Computed values

LaC4 [C2/m]; DFT (r2SCAN); magnetization M 0.00 μB per atom
GaAsO3 [P-31c]; r²SCAN+rVV10; magnetization M 0.00 μB per atom
ZrCoGeH [P4/nmm]; DFT (r2SCAN); magnetization M 0.00 μB per atom
KNdTiO4 [P4/nmm]; r²SCAN+rVV10 (remark: 4f moments left out); magnetization M 0.00 μB per atom
LaAuO [P4/nmm]; r²SCAN+rVV10; magnetization M 0.00 μB per atom
RaBa2Cl6 [P-6]; r²SCAN0; magnetization M 0.00 μB per atom
Na2PtO2F2 [Pbam]; DFT (r2SCAN); magnetization M 0.00 μB per atom
CsLi2CuF5 [C2/c]; DFT (r2SCAN) (remark: the magnetic order is undecided); magnetization M 0.11 μB per atom
KCuZnF6 [Imma]; DFT (r2SCAN); magnetization M 0.00 μB per atom
phosphorus(III) chloride [Pnma]; r²SCAN+rVV10; magnetization M 0.00 μB per atom
K6Ni5F24 [R-3m]; r²SCAN+U; magnetization M 0.00 μB per atom
LiZnNiF6 [P42nm]; r²SCAN+U (remark: the magnetic order is undecided); magnetization M 0.11 μB per atom
ordered Cs0.5Li0.5Pb [Fd-3m]; DFT-PBE; magnetization M 0.00 μB per atom
K2CuP2O7 [P-421m]; r²SCAN+rVV10; magnetization M 0.00 μB per atom
MgNi4Al3 [R-3m]; DFT (r2SCAN); magnetization M 0.00 μB per atom
La3Ni2TaO9 [P-3m1]; r²SCAN+U; magnetization M 0.00 μB per atom
beryllium carbonate [P42/mbc]; DFT (r2SCAN); magnetization M 0.00 μB per atom
LiCo(SO4)2 [C2/m]; r²SCAN+U; magnetization M 0.00 μB per atom
BiAsTe3 [R3m]; r²SCAN+D4; magnetization M 0.00 μB per atom
AZTS [I-42m]; DFT-PBE; magnetization M 0.00 μB per atom
zinc aluminum sulfide [I-4]; DFT-PBE; magnetization M 0.00 μB per atom
CaYB8 [Cmmm]; DFT-PBE; magnetization M 0.00 μB per atom
Mn3Co2Si3 [P63/mcm]; r²SCAN+rVV10; magnetization M 1.29 μB per atom
BeSiO3 [I-42d]; DFT (r2SCAN); magnetization M 0.00 μB per atom
Na2SnGe2O7 [C2/c]; DFT (r2SCAN); magnetization M 0.00 μB per atom
KNaCdTe2 [I-4m2]; DFT (r2SCAN); magnetization M 0.00 μB per atom
SnMoCl6 [P2]; r²SCAN+U+rVV10; magnetization M 0.00 μB per atom
yttrium dodecaboride [Fm-3m]; DFT-PBE; magnetization M 0.00 μB per atom
CuFeSeS [P2]; DFT (r2SCAN); magnetization M 0.00 μB per atom
Na2MgSiO4 [Pc]; DFT-PBE; magnetization M 0.00 μB per atom
KSr3GeCl3 [I4132]; HSEsol; magnetization M 0.00 μB per atom
AlMoSCl4 [C2/c]; r²SCAN+U+rVV10; magnetization M 0.00 μB per atom